Relaxed structures from a DFT study of Al(CH3CH(CH2)CH3)3 adsorbed on Al-terminated Ni2Al3(10-11)

They can include metastable forms and reference structures, such as a clean host or a free molecule. Learned potentials proposed many of the starting structures, and made any amorphous part.

A slab (Al97C12H27Ni48), relaxed in rev-vdW-DF2 with the first 80 atoms held:
184
Lattice="14.4624 0 0 -5.5086 13.3723 0 0 0 27.5" pbc="T T F"
Al 3.022 0.398 6
Al 11.372 2.069 6
Al 5.26 3.741 6
Al -0.852 5.412 6
Al 7.498 7.084 6
Al 1.386 8.755 6
Al 9.737 10.427 6
Al 3.625 12.099 6
Al 5.679 1.039 6.107
Al 8.526 1.554 6.054
Al -0.432 2.711 6.107
Al 2.414 3.226 6.054
Al 7.918 4.382 6.107
Al 10.764 4.897 6.054
Al 1.806 6.054 6.107
Al 4.652 6.569 6.054
Al 10.156 7.725 6.107
Al -1.46 8.24 6.054
Al 4.044 9.397 6.107
Al 6.891 9.912 6.054
Al -2.068 11.068 6.107
Al 0.779 11.583 6.054
Al 6.283 12.74 6.107
Al -5.333 13.255 6.054
Ni 1.365 1.507 7.418
Ni 9.716 3.178 7.418
Ni 3.604 4.85 7.418
Ni -2.508 6.521 7.418
Ni 5.842 8.193 7.418
Ni -0.27 9.864 7.418
Ni 8.081 11.536 7.418
Ni 1.969 13.207 7.418
Ni 10.133 0.478 7.528
Ni 4.022 2.149 7.528
Ni 12.372 3.821 7.528
Ni 6.26 5.492 7.528
Ni 0.148 7.164 7.528
Ni 8.498 8.835 7.528
Ni 2.386 10.507 7.528
Ni -3.725 12.178 7.528
Al 5.819 0.945 8.839
Al -0.292 2.617 8.839
Al 8.058 4.288 8.839
Al 1.946 5.96 8.839
Al 10.296 7.631 8.839
Al 4.184 9.303 8.839
Al -1.928 10.974 8.839
Al 6.423 12.646 8.839
Al 2.973 0.43 8.892
Al 8.477 1.587 8.946
Al 11.324 2.102 8.892
Al 2.365 3.258 8.946
Al 5.212 3.773 8.892
Al 10.716 4.929 8.946
Al -0.9 5.445 8.892
Al 4.604 6.601 8.946
Al 7.45 7.116 8.892
Al -1.508 8.273 8.946
Al 1.338 8.788 8.892
Al 6.843 9.944 8.946
Al 9.689 10.459 8.892
Al 0.73 11.616 8.946
Al 3.577 12.131 8.892
Al -5.381 13.287 8.946
Ni 10.275 0.383 10.257
Ni 4.163 2.054 10.257
Ni 12.514 3.726 10.257
Ni 6.402 5.397 10.257
Ni 0.29 7.069 10.257
Ni 8.64 8.74 10.257
Ni 2.529 10.412 10.257
Ni -3.583 12.083 10.257
Ni 12.932 1.025 10.366
Ni 6.82 2.696 10.366
Ni 0.708 4.368 10.366
Ni 9.058 6.04 10.366
Ni 2.946 7.711 10.366
Ni -3.166 9.383 10.366
Ni 5.185 11.054 10.366
Ni -0.927 12.726 10.366
Al 8.602 1.509 11.65
Al 2.486 3.157 11.646
Al 4.738 6.538 11.649
Al -1.386 8.183 11.642
Al -5.26 13.21 11.644
Al 5.789 0.978 11.741
Al 5.153 3.804 11.75
Al 8.023 4.293 11.714
Al 10.877 4.82 11.696
Al -0.921 5.483 11.746
Al 1.933 5.97 11.697
Al 4.167 9.316 11.716
Al 6.989 9.84 11.721
Al -1.943 10.974 11.712
Al 0.864 11.532 11.658
Al 6.419 12.651 11.698
Al 2.943 0.442 11.786
Al 11.275 2.115 11.777
Al -0.348 2.648 11.752
Al 7.402 7.138 11.791
Al 10.239 7.676 11.756
Al 1.297 8.813 11.783
Al 9.65 10.518 11.751
Al 3.541 12.16 11.776
Ni 9.205 5.921 13.046
Ni 13.12 0.919 13.225
Ni 0.88 4.242 13.184
Ni -2.579 6.546 13.195
Ni 3.105 7.584 13.209
Ni -2.989 9.229 13.246
Ni 5.34 10.96 13.189
Ni -0.763 12.608 13.205
Ni 1.297 1.532 13.278
Ni 7.025 2.594 13.259
Ni 9.634 3.288 13.291
Ni 3.507 4.929 13.278
Ni 5.779 8.297 13.293
Ni -0.373 9.918 13.301
Ni 7.943 11.567 13.309
Ni 1.89 13.272 13.281
Al 8.919 1.348 14.391
Al 2.663 3.068 14.432
Al 5.266 3.746 14.426
Al -0.957 5.256 14.426
Al 1.64 6.121 14.434
Al 5.005 6.4 14.4
Al -1.152 7.969 14.399
Al 9.581 10.186 14.394
Al -2.269 11.141 14.433
Al 6.133 12.887 14.42
Al -4.999 12.956 14.383
Al 3.066 0.413 14.51
Al 5.641 1.083 14.504
Al 11.476 2.273 14.466
Al 7.607 7.23 14.492
Al 1.407 8.777 14.495
Al 3.983 9.418 14.461
Al 0.995 11.436 14.456
Al 3.601 12.049 14.481
Al -0.373 2.68 14.56
Al 7.858 4.524 14.552
Al 10.224 7.589 14.61
Al 10.802 4.943 14.696
Al 6.883 9.904 14.824
H 7.863 3.335 16.307
H 6.534 12.266 16.523
Al 9.093 6.06 16.568
C 6.557 10.098 16.813
C 8.3 4.124 16.963
H 5.533 9.719 16.999
H 8.871 11.543 17.128
H 9.27 3.663 17.238
H 5.44 4.366 17.233
H 7.231 9.413 17.359
C 6.698 11.523 17.364
H 6.213 5.93 17.579
H 11.833 6.079 17.755
C 8.109 11.793 17.884
H 6.563 2.175 17.99
C 6.06 4.91 17.968
H 4.623 11.743 17.994
H 9.489 8.042 18.118
C 7.383 4.184 18.208
H 8.241 12.849 18.171
C 9.246 6.983 18.335
C 5.636 11.869 18.408
H -2.518 7.653 18.577
C 7.129 2.764 18.733
C 11.72 6.583 18.73
H 8.255 6.999 18.826
H 8.308 11.168 18.771
H 5.737 12.908 18.759
H 8.074 2.236 18.934
H 5.479 4.98 18.901
H 7.928 4.737 18.993
C 10.306 6.414 19.296
H 5.73 11.199 19.278
H 10.127 5.327 19.427
H -1.983 6.173 19.413
H 6.543 2.783 19.665
H 10.382 8.149 20.606
C 10.205 7.064 20.681
H 9.204 6.918 21.115
H 10.946 6.645 21.38

A slab (Al97C12H27Ni48), relaxed in rev-vdW-DF2 with the first 80 atoms held:
184
Lattice="14.4624 0 0 -5.5086 13.3723 0 0 0 27.5" pbc="T T F"
Al 3.022 0.398 6
Al 11.372 2.069 6
Al 5.26 3.741 6
Al -0.852 5.412 6
Al 7.498 7.084 6
Al 1.386 8.755 6
Al 9.737 10.427 6
Al 3.625 12.099 6
Al 5.679 1.039 6.107
Al 8.526 1.554 6.054
Al -0.432 2.711 6.107
Al 2.414 3.226 6.054
Al 7.918 4.382 6.107
Al 10.764 4.897 6.054
Al 1.806 6.054 6.107
Al 4.652 6.569 6.054
Al 10.156 7.725 6.107
Al -1.46 8.24 6.054
Al 4.044 9.397 6.107
Al 6.891 9.912 6.054
Al -2.068 11.068 6.107
Al 0.779 11.583 6.054
Al 6.283 12.74 6.107
Al -5.333 13.255 6.054
Ni 1.365 1.507 7.418
Ni 9.716 3.178 7.418
Ni 3.604 4.85 7.418
Ni -2.508 6.521 7.418
Ni 5.842 8.193 7.418
Ni -0.27 9.864 7.418
Ni 8.081 11.536 7.418
Ni 1.969 13.207 7.418
Ni 10.133 0.478 7.528
Ni 4.022 2.149 7.528
Ni 12.372 3.821 7.528
Ni 6.26 5.492 7.528
Ni 0.148 7.164 7.528
Ni 8.498 8.835 7.528
Ni 2.386 10.507 7.528
Ni -3.725 12.178 7.528
Al 5.819 0.945 8.839
Al -0.292 2.617 8.839
Al 8.058 4.288 8.839
Al 1.946 5.96 8.839
Al 10.296 7.631 8.839
Al 4.184 9.303 8.839
Al -1.928 10.974 8.839
Al 6.423 12.646 8.839
Al 2.973 0.43 8.892
Al 8.477 1.587 8.946
Al 11.324 2.102 8.892
Al 2.365 3.258 8.946
Al 5.212 3.773 8.892
Al 10.716 4.929 8.946
Al -0.9 5.445 8.892
Al 4.604 6.601 8.946
Al 7.45 7.116 8.892
Al -1.508 8.273 8.946
Al 1.338 8.788 8.892
Al 6.843 9.944 8.946
Al 9.689 10.459 8.892
Al 0.73 11.616 8.946
Al 3.577 12.131 8.892
Al -5.381 13.287 8.946
Ni 10.275 0.383 10.257
Ni 4.163 2.054 10.257
Ni 12.514 3.726 10.257
Ni 6.402 5.397 10.257
Ni 0.29 7.069 10.257
Ni 8.64 8.74 10.257
Ni 2.529 10.412 10.257
Ni -3.583 12.083 10.257
Ni 12.932 1.025 10.366
Ni 6.82 2.696 10.366
Ni 0.708 4.368 10.366
Ni 9.058 6.04 10.366
Ni 2.946 7.711 10.366
Ni -3.166 9.383 10.366
Ni 5.185 11.054 10.366
Ni -0.927 12.726 10.366
Al 2.494 3.167 11.648
Al 10.844 4.842 11.644
Al 4.735 6.514 11.643
Al -1.378 8.185 11.649
Al 6.976 9.854 11.65
Al -5.249 13.203 11.645
Al 5.796 0.957 11.72
Al 8.607 1.498 11.658
Al -0.317 2.632 11.717
Al 8.029 4.311 11.724
Al 1.914 5.977 11.715
Al 10.261 7.652 11.73
Al 4.145 9.331 11.724
Al -1.935 10.984 11.704
Al 0.87 11.519 11.692
Al 3.528 12.165 11.746
Al 6.397 12.668 11.716
Al 2.941 0.449 11.789
Al 11.29 2.124 11.784
Al 5.171 3.796 11.776
Al -0.935 5.467 11.782
Al 7.416 7.139 11.777
Al 1.29 8.815 11.755
Al 9.655 10.487 11.776
Ni 13.113 0.902 13.207
Ni 6.988 2.593 13.189
Ni 0.88 4.25 13.201
Ni 9.241 5.917 13.211
Ni 3.119 7.6 13.175
Ni -2.996 9.262 13.197
Ni 5.351 10.943 13.179
Ni -0.747 12.609 13.218
Ni 1.28 1.565 13.285
Ni 9.627 3.225 13.283
Ni 3.52 4.912 13.275
Ni -2.588 6.573 13.279
Ni 5.763 8.247 13.278
Ni -0.337 9.949 13.312
Ni 7.997 11.586 13.273
Ni 1.857 13.228 13.321
Al 8.745 1.383 14.45
Al 2.672 3.063 14.44
Al 11.055 4.693 14.423
Al 4.904 6.406 14.437
Al -1.201 8.078 14.425
Al 1.408 8.746 14.437
Al -2.186 11.133 14.429
Al 3.634 12.085 14.419
Al -5.047 13.056 14.428
Al 3.047 0.408 14.507
Al 5.611 1.114 14.475
Al 11.362 2.015 14.499
Al -0.522 2.764 14.473
Al 5.279 3.752 14.492
Al 7.859 4.427 14.494
Al -0.819 5.42 14.5
Al 1.749 6.1 14.475
Al 7.526 7.084 14.491
Al 10.115 7.748 14.507
Al 4.004 9.425 14.488
Al 7.11 9.76 14.458
Al 9.721 10.376 14.489
Al 6.23 12.766 14.48
Al 0.952 11.445 14.673
H 0.074 12.252 16.328
H 3.496 7.426 16.569
Al 2.607 10.487 16.803
H -1.795 10.602 17.032
C 0.842 11.732 16.959
H -0.57 9.307 17.133
H 5.043 11.221 17.111
H 4.058 12.668 17.198
H 1.438 12.6 17.304
H 1.332 8.332 17.559
C 4.11 11.621 17.559
C 3.374 7.635 17.658
H 5.141 8.935 17.689
C -1.033 10.137 17.688
C 2.325 8.75 17.806
H 1.945 5.997 17.874
H 5.485 7.228 18.047
C -0.007 11.177 18.135
H 3.642 5.517 18.154
C 4.75 8.036 18.193
H -1.409 12.843 18.171
C 2.906 6.325 18.302
H -1.569 9.716 18.552
H 2.267 9.032 18.879
H 0.666 10.686 18.861
C -0.712 12.333 18.857
H 6.47 11.608 19.011
C 4.285 11.652 19.093
H 5.773 13.244 19.089
H 0.008 13.08 19.221
H 4.699 8.253 19.273
H 8.675 0.125 19.389
H 2.761 6.458 19.387
H 4.232 10.617 19.479
C 5.665 12.211 19.461
H 2.19 12.026 19.617
H -1.292 11.967 19.719
C 3.185 12.464 19.778
H 5.819 12.226 20.552
H 3.349 12.52 20.865

A slab (Al97C12H27Ni48), relaxed in rev-vdW-DF2 with the first 80 atoms held:
184
Lattice="14.4624 0 0 -5.5086 13.3723 0 0 0 27.5" pbc="T T F"
Al 3.022 0.398 6
Al 11.372 2.069 6
Al 5.26 3.741 6
Al -0.852 5.412 6
Al 7.498 7.084 6
Al 1.386 8.755 6
Al 9.737 10.427 6
Al 3.625 12.099 6
Al 5.679 1.039 6.108
Al 8.526 1.554 6.054
Al -0.432 2.711 6.108
Al 2.414 3.226 6.054
Al 7.918 4.382 6.108
Al 10.764 4.897 6.054
Al 1.806 6.054 6.108
Al 4.652 6.569 6.054
Al 10.156 7.725 6.108
Al -1.46 8.24 6.054
Al 4.044 9.397 6.108
Al 6.891 9.912 6.054
Al -2.068 11.068 6.108
Al 0.779 11.583 6.054
Al 6.283 12.74 6.108
Al -5.333 13.255 6.054
Ni 1.365 1.507 7.418
Ni 9.716 3.178 7.418
Ni 3.604 4.85 7.418
Ni -2.508 6.521 7.418
Ni 5.842 8.193 7.418
Ni -0.27 9.864 7.418
Ni 8.081 11.536 7.418
Ni 1.969 13.207 7.418
Ni 10.133 0.478 7.528
Ni 4.022 2.149 7.528
Ni 12.372 3.821 7.528
Ni 6.26 5.492 7.528
Ni 0.148 7.164 7.528
Ni 8.498 8.835 7.528
Ni 2.386 10.507 7.528
Ni -3.725 12.178 7.528
Al 5.819 0.945 8.839
Al -0.292 2.617 8.839
Al 8.058 4.288 8.839
Al 1.946 5.96 8.839
Al 10.296 7.631 8.839
Al 4.184 9.303 8.839
Al -1.928 10.974 8.839
Al 6.423 12.646 8.839
Al 2.973 0.43 8.892
Al 8.477 1.587 8.946
Al 11.324 2.102 8.892
Al 2.365 3.258 8.946
Al 5.212 3.773 8.892
Al 10.716 4.929 8.946
Al -0.9 5.445 8.892
Al 4.604 6.601 8.946
Al 7.45 7.116 8.892
Al -1.508 8.273 8.946
Al 1.338 8.788 8.892
Al 6.843 9.944 8.946
Al 9.689 10.459 8.892
Al 0.73 11.616 8.946
Al 3.577 12.131 8.892
Al -5.381 13.287 8.946
Ni 10.275 0.383 10.257
Ni 4.163 2.054 10.257
Ni 12.514 3.726 10.257
Ni 6.402 5.397 10.257
Ni 0.29 7.069 10.257
Ni 8.64 8.74 10.257
Ni 2.529 10.412 10.257
Ni -3.583 12.083 10.257
Ni 12.932 1.025 10.366
Ni 6.82 2.696 10.366
Ni 0.708 4.368 10.366
Ni 9.058 6.04 10.366
Ni 2.946 7.711 10.366
Ni -3.166 9.383 10.366
Ni 5.185 11.054 10.366
Ni -0.927 12.726 10.366
Al 8.605 1.501 11.645
Al 10.842 4.842 11.647
Al 4.725 6.509 11.637
Al 6.973 9.852 11.649
Al -5.252 13.202 11.646
Al 5.812 0.952 11.7
Al -0.322 2.634 11.717
Al 2.497 3.176 11.65
Al 8.027 4.309 11.728
Al 10.273 7.65 11.721
Al -1.353 8.192 11.717
Al 1.287 8.82 11.748
Al 4.143 9.325 11.727
Al -1.942 10.989 11.699
Al 0.882 11.517 11.719
Al 6.401 12.659 11.705
Al 2.932 0.458 11.765
Al 11.29 2.122 11.791
Al 5.178 3.795 11.777
Al -0.951 5.476 11.753
Al 1.875 6.002 11.776
Al 7.411 7.138 11.773
Al 9.651 10.489 11.776
Al 3.539 12.171 11.762
Ni 13.098 0.899 13.201
Ni 7.007 2.582 13.205
Ni 0.879 4.254 13.2
Ni 9.236 5.924 13.203
Ni 3.112 7.583 13.182
Ni -3.009 9.277 13.204
Ni 5.348 10.93 13.183
Ni -0.768 12.631 13.186
Ni 1.274 1.563 13.263
Ni 9.635 3.229 13.289
Ni 3.528 4.9 13.273
Ni -2.565 6.612 13.279
Ni 5.764 8.246 13.274
Ni -0.352 9.972 13.267
Ni 7.976 11.597 13.279
Ni 1.852 13.229 13.299
Al 5.602 1.108 14.438
Al 8.827 1.309 14.397
Al 11.056 4.741 14.411
Al 4.906 6.404 14.425
Al 1.39 8.798 14.419
Al 7.12 9.753 14.446
Al -2.162 11.13 14.445
Al 3.534 11.968 14.438
Al 6.12 12.808 14.439
Al -5.079 13.078 14.428
Al 3.021 0.4 14.461
Al 11.408 2.088 14.516
Al -0.495 2.762 14.468
Al 2.666 3.057 14.451
Al 5.287 3.744 14.485
Al 7.869 4.42 14.496
Al -0.799 5.471 14.46
Al 7.524 7.08 14.482
Al 10.114 7.756 14.499
Al 3.992 9.391 14.499
Al 9.72 10.407 14.484
Al 1.856 6.036 14.629
Al -1.299 8.223 14.642
Al 0.813 11.525 14.797
H 5.915 0.593 16.432
Al 0.257 7.032 16.566
H 11.509 6.242 16.716
C 0.507 11.801 16.786
H -0.983 4.622 16.931
H 3.542 7.007 16.921
H -0.479 11.353 17.014
H 2.741 13.355 17.152
H 1.244 11.189 17.334
C 0.565 13.242 17.3
C -1.003 5.627 17.395
H 3.846 8.681 17.462
H 1.405 9.137 17.602
H 11.273 3.963 17.722
C -2.455 6.022 17.689
H 3.964 0.021 17.824
C 3.67 7.65 17.813
C 7.446 0.228 17.865
C 1.176 8.132 17.994
H -2.07 8.15 18.028
H 7.518 1.299 18.114
C 4.949 0.209 18.278
C 11.232 4.872 18.343
H 4.572 7.309 18.346
H 2.085 5.444 18.352
H -0.462 5.489 18.354
H 10.172 5.136 18.496
C -2.554 7.296 18.531
H 4.988 1.265 18.59
C 2.426 7.568 18.698
H 10.858 7.57 18.716
H 0.373 8.28 18.742
H 2.125 13.02 18.784
C 2.229 6.137 19.201
H -0.476 12.951 19.178
H 11.665 4.623 19.326
H -2.063 7.155 19.509
H 2.622 8.204 19.585
H 3.107 5.789 19.767
H 1.349 6.056 19.857

A slab (Al97C12H27Ni48), relaxed in rev-vdW-DF2 with the first 80 atoms held:
184
Lattice="14.4624 0 0 -5.5086 13.3723 0 0 0 27.5" pbc="T T F"
Al 3.022 0.398 6
Al 11.372 2.069 6
Al 5.26 3.741 6
Al -0.852 5.412 6
Al 7.498 7.084 6
Al 1.386 8.755 6
Al 9.737 10.427 6
Al 3.625 12.099 6
Al 5.679 1.039 6.108
Al 8.526 1.554 6.054
Al -0.432 2.711 6.108
Al 2.414 3.226 6.054
Al 7.918 4.382 6.108
Al 10.764 4.897 6.054
Al 1.806 6.054 6.108
Al 4.652 6.569 6.054
Al 10.156 7.725 6.108
Al -1.46 8.24 6.054
Al 4.044 9.397 6.108
Al 6.891 9.912 6.054
Al -2.068 11.068 6.108
Al 0.779 11.583 6.054
Al 6.283 12.74 6.108
Al -5.333 13.255 6.054
Ni 1.365 1.507 7.418
Ni 9.716 3.178 7.418
Ni 3.604 4.85 7.418
Ni -2.508 6.521 7.418
Ni 5.842 8.193 7.418
Ni -0.27 9.864 7.418
Ni 8.081 11.536 7.418
Ni 1.969 13.207 7.418
Ni 10.133 0.478 7.528
Ni 4.022 2.149 7.528
Ni 12.372 3.821 7.528
Ni 6.26 5.492 7.528
Ni 0.148 7.164 7.528
Ni 8.498 8.835 7.528
Ni 2.386 10.507 7.528
Ni -3.725 12.178 7.528
Al 5.819 0.945 8.839
Al -0.292 2.617 8.839
Al 8.058 4.288 8.839
Al 1.946 5.96 8.839
Al 10.296 7.631 8.839
Al 4.184 9.303 8.839
Al -1.928 10.974 8.839
Al 6.423 12.646 8.839
Al 2.973 0.43 8.892
Al 8.477 1.587 8.946
Al 11.324 2.102 8.892
Al 2.365 3.258 8.946
Al 5.212 3.773 8.892
Al 10.716 4.929 8.946
Al -0.9 5.445 8.892
Al 4.604 6.601 8.946
Al 7.45 7.116 8.892
Al -1.508 8.273 8.946
Al 1.338 8.788 8.892
Al 6.843 9.944 8.946
Al 9.689 10.459 8.892
Al 0.73 11.616 8.946
Al 3.577 12.131 8.892
Al -5.381 13.287 8.946
Ni 10.275 0.383 10.257
Ni 4.163 2.054 10.257
Ni 12.514 3.726 10.257
Ni 6.402 5.397 10.257
Ni 0.29 7.069 10.257
Ni 8.64 8.74 10.257
Ni 2.529 10.412 10.257
Ni -3.583 12.083 10.257
Ni 12.932 1.025 10.366
Ni 6.82 2.696 10.366
Ni 0.708 4.368 10.366
Ni 9.058 6.04 10.366
Ni 2.946 7.711 10.366
Ni -3.166 9.383 10.366
Ni 5.185 11.054 10.366
Ni -0.927 12.726 10.366
Al 8.609 1.494 11.65
Al 2.496 3.173 11.645
Al 10.847 4.846 11.636
Al 0.864 11.533 11.646
Al 5.793 0.962 11.72
Al -0.321 2.638 11.723
Al 8.035 4.303 11.71
Al 1.911 5.981 11.729
Al 4.735 6.515 11.656
Al 7.397 7.144 11.745
Al 10.239 7.667 11.747
Al -1.379 8.176 11.652
Al 4.172 9.313 11.708
Al 6.983 9.851 11.691
Al 9.64 10.501 11.739
Al -1.942 10.988 11.697
Al 6.402 12.657 11.715
Al -5.252 13.204 11.653
Al 2.939 0.452 11.786
Al 11.286 2.125 11.778
Al 5.179 3.796 11.783
Al -0.934 5.465 11.777
Al 1.301 8.818 11.775
Al 3.546 12.151 11.788
Ni 13.106 0.915 13.202
Ni 6.994 2.577 13.2
Ni 0.888 4.247 13.207
Ni 9.244 5.922 13.192
Ni 3.11 7.59 13.196
Ni -3.008 9.272 13.173
Ni 5.361 10.932 13.213
Ni -0.746 12.609 13.208
Ni 1.28 1.564 13.283
Ni 9.633 3.235 13.278
Ni 3.533 4.912 13.283
Ni -2.588 6.572 13.274
Ni 5.779 8.289 13.308
Ni -0.365 9.917 13.278
Ni 7.974 11.569 13.31
Ni 1.883 13.262 13.283
Al 8.783 1.385 14.444
Al 2.694 3.046 14.429
Al 11.046 4.711 14.419
Al 4.927 6.421 14.443
Al 7.538 7.099 14.415
Al 3.917 9.451 14.443
Al 9.723 10.387 14.413
Al -2.163 11.124 14.431
Al 1.057 11.384 14.427
Al -5.07 13.066 14.428
Al 3.033 0.382 14.504
Al 5.609 1.091 14.483
Al 11.386 2.058 14.494
Al -0.505 2.765 14.487
Al 5.293 3.75 14.5
Al 7.853 4.437 14.459
Al -0.814 5.428 14.49
Al 1.773 6.07 14.511
Al 10.142 7.737 14.549
Al -1.261 8.094 14.46
Al 1.356 8.698 14.489
Al 3.644 12.098 14.502
Al 6.212 12.797 14.462
Al 7.067 9.807 14.674
H 5.851 10.05 16.299
H -2.598 10.177 16.59
Al 8.765 8.84 16.814
H 8.11 5.669 16.902
H 10.591 6.012 16.872
C 6.68 9.577 16.89
H 6.27 8.566 17.064
H 9.728 11.313 17.17
H 10.166 4.356 17.409
H 7.736 12.112 17.363
H 5.961 12.284 17.367
H -2.916 7.967 17.647
C -2.981 10.155 17.643
C 9.956 10.314 17.584
C 10.096 5.425 17.669
C 8.645 5.863 17.86
C 6.824 11.896 17.938
H -2.589 12.286 17.906
C 8.537 7.36 18.183
C -2.532 8.818 18.232
C 6.653 10.4 18.204
H -1.434 8.742 18.257
H 4.477 10.44 18.333
H -1.22 11.236 18.364
C -2.319 11.326 18.374
H 10.682 5.585 18.59
H 7.538 7.552 18.623
H 9.585 10.35 18.632
H 8.024 3.92 18.662
C 7.965 4.99 18.921
H 7.474 10.071 18.865
H 6.874 12.465 18.88
H 6.902 5.256 19.026
H 9.26 7.6 18.988
C 5.339 10.136 18.951
H 5.223 9.067 19.189
H -2.902 8.704 19.265
H -2.648 11.358 19.425
H 8.445 5.129 19.904
H 5.298 10.703 19.894
